* C interstitial near the SiO2/Si3N4 interface, 1.3 Å into the amorphous SiO2 from interface 2, bonded to 1 N + 1 O + 1 Si at charge +2, bonded to 1 O + 2 Si at charge -2: HISS (remark: one site in one model; the defect moves or rebonds away from this site; the same calculation in HSE06 missed its lab check) effective correlation energy U for defect charge q = -1 1.31 eV
* V_In centre in the near-interface region of Al2O3 on cation-terminated In0.5Ga0.5As(001), 6.4 Å into the In0.5Ga0.5As from interface 2, the lower cation-terminated (001) face of In0.5Ga0.5As against Al2O3, at a site bonded to 4 As: r2SCAN meta-GGA (remark: one site in one model; the defect moves or rebonds away from this site; the same calculation in HSE06 missed its lab check) effective correlation energy U for defect charge q = +2 -0.86 eV, effective correlation energy U for defect charge q = +1 0.91 eV, effective correlation energy U for defect charge q = 0 -0.42 eV, effective correlation energy U for defect charge q = -1 0.15 eV
* vacant Al site close to the coherent, pseudomorphic Al0.25Ga0.75N/GaN(0001) interface, 1.0 Å deep in Al0.25Ga0.75N, from interface 2 (N-polar (000-1) GaN against Al0.25Ga0.75N), 4-fold N coordinated: HSE06 hybrid DFT (remark: one site in one model; this method missed its lab check) effective correlation energy U for defect charge q = -1 0.39 eV, effective correlation energy U for defect charge q = -2 0.41 eV
* missing O atom near the interface of SiO2 with 4H-SiC(1-100), at a depth of 0.4 Å in amorphous SiO2 from interface 1, 2-fold coordinated by Si: TASK (remark: one site in one model; its rebonding leaves an atom further out short of a bond; involves a charge that breaks a bond of the interface's own; the same calculation in HSE06 missed its lab check) effective correlation energy U for defect charge q = 0 2.71 eV, effective correlation energy U for defect charge q = -1 0.67 eV
* Ga on Hf's site near the interface of amorphous HfO2 on amorphous InGaZnO4, 2.0 Å into the amorphous HfO2 from interface 2, at a site bonded to 6 O: TASK (remark: one site in one model; involves a charge at which the stack's own anions bond to each other; not converged with the cell's size; the same calculation in HSE06 missed its lab check) effective correlation energy U for defect charge q = 0 -0.76 eV
* Si vacancy near the Si2N2O/Si(001) interface, depth 5.0 Å in Si (interface 2), site coordinated by 4 Si: TASK (remark: one site in one model; a nearby site is lower; a lower state of another sort isn't counted; the carrier is trapped on other atoms nearby; the same calculation in HSE06 missed its lab check) effective correlation energy U for defect charge q = -1 0.45 eV
* nitrogen on the oxygen site near the interface of a-SiO2 on a-InGaZnO4, 1.3 Å from interface 1 in a-SiO2, coordinated by 2 Si and 1 Zn: r2SCAN meta-GGA (remark: one site in one model; the same calculation in HSE06 missed its lab check) effective correlation energy U for defect charge q = 0 1.17 eV
* interstitial H near the SiO2/Al0.25Ga0.75N interfaces on both polar faces, z = 2.6 Å into the Al0.25Ga0.75N from interface 2, Al0.25Ga0.75N N face (000-1) against SiO2, coordination 1 N (q = +1) and 3 Al (q = -1): HSE06 hybrid DFT (remark: one site in one model; the H stays a proton, with its electrons on the stack's own atoms; its depth differs with its charge; this method missed its lab check) effective correlation energy U for defect charge q = 0 -1.40 eV
* vacant O site near the boundary between non-crystalline La2O3 and non-crystalline SiO2, 0.5 Å from interface 1 in a-La2O3, coordinated by 2 La and 1 Si: HISS (remark: one site in one model; a nearby site is lower; a lower state of another sort isn't counted; not converged with the cell's size; a lower structure may be missing; the same calculation in HSE06 missed its lab check) effective correlation energy U for defect charge q = +1 0.99 eV
* N on O's site in amorphous In-Ga oxide (In:Ga = 1:5), at an O site originally bonded to Ga at 1.84 Å, Ga at 1.85 Å, Ga at 2.14 Å: DD-PBE0 (remark: a learned potential made the glass; not checked against measurements, and a related check on crystals missed; a single hole may be bound too weakly; one site in one model) effective electron correlation energy (U) 0.46 eV
* near-interface V_Ga at SiO2/GaN(1-100), 1.5 Å deep in GaN, measured from interface 2, 4-fold coordinated by N: HSE06 hybrid DFT (remark: one site in one model; not converged with the cell's size; this method missed its lab check) effective correlation energy U for defect charge q = -2 0.92 eV
* vacant As site close to the coherent, pseudomorphic In0.5Al0.5As/In0.5Ga0.5As(001) interface, 0.7 Å into the In0.5Ga0.5As from interface 1, at a site bonded to 1 Al + 1 Ga + 2 In: HSE06 hybrid DFT (remark: one site in one model; this method missed its lab check) effective correlation energy U for defect charge q = +2 -0.58 eV, effective correlation energy U for defect charge q = +1 1.36 eV, effective correlation energy U for defect charge q = 0 -0.07 eV, effective correlation energy U for defect charge q = -1 0.48 eV
* H interstitial near the interface between HfO2 and In-terminated InAs(001), 4.7 Å into the amorphous HfO2 from interface 2, the lower cation-terminated (001) face of InAs against HfO2, bonded to 1 O at charge +1, bonded to 2 Hf at charge -1: HISS (remark: one site in one model; the same calculation in HSE06 missed its lab check) effective correlation energy U for defect charge q = 0 -3.45 eV
* interstitial-type O defect near the interface of an orthorhombic HfO2(100) layer on non-crystalline SiO2, interface 1, 0.5 Å into a-SiO2, bonds to 1 Hf + 1 O (q = +1) and to 1 Hf + 1 Si (q = -2): TASK (remark: one site in one model; the same calculation in HSE06 missed its lab check) effective correlation energy U for defect charge q = 0 0.37 eV, effective correlation energy U for defect charge q = -1 -1.14 eV
* O_i near the a-HfO2/1L-MoS2 interface, 0.1 Å into the monolayer MoS2 from interface 1, bonded to 1 S at charge 0, bonded to 1 H + 1 Hf at charge -2: r2SCAN+rVV10 (remark: one site in one model; the defect moves or rebonds away from this site; the same calculation in HSE06 missed its lab check) effective correlation energy U for defect charge q = -1 -1.13 eV
* interstitial oxygen near the interface between amorphous Al2O3 and the underlying amorphous SiO2, a-Al2O3, distance to interface 1 = 2.6 Å, q = +1: bonds to 1 Al + 1 Si, q = -2: bonds to 1 Al + 1 Si: TASK (remark: one site in one model; includes a wider rearrangement of the stack; the defect moves or rebonds away from this site; not converged with the cell's size; an unsure charge correction; its depth differs with its charge; the same calculation in HSE06 missed its lab check) effective correlation energy U for defect charge q = -1 0.40 eV